First-principles data

compound; space group; case; functional; result
(001)-oriented Pd2Ni3 surface; C2/m; d_slab = 10.9 Å; DFT-PBE; "average nearest-neighbour interatomic distance 2.491 Å; slab thickness between the outermost nuclei 9.328 Å; minimum interatomic distance 2.439 Å"
Ga2Al2SbAs3; Amm2; neutral As-on-Sb antisite, 48-atom cell; vdW-DF-C09; "calculated largest eigenvalue gap in the neighborhood of the Fermi level 0.530 eV; calculated energy separation between the highest filled and lowest empty states 0.530 eV"
(11-20)-oriented NaSmS2 surface; R-3m; d_slab = 4.0 Å; DFT (LDA); magnetic moment 1.2 μ_B/atom
HfZrO4; Cmmm; (010) surface, 3.5 Å film; DFT-PBEsol; calculated band gap 0.0 eV